Task: estimate the DFT-r2SCAN result for tetragonal Cu2FeMnTe4 (No. 111) (remark: not the ground state; doubtful: the cell and its end members may not have kept one structure).
Answer: formation energy referenced to the P-43m phases of MnCu3Te4 and MnFe3Te4 -41.50 meV per atom

Q: What does optPBE-vdW give for ZrPt3Al2 (P63/mmc)?
A: The density of electronic states g(E) within roughly 0.4 eV on either side of the Fermi level is 0.433 states/eV per atom.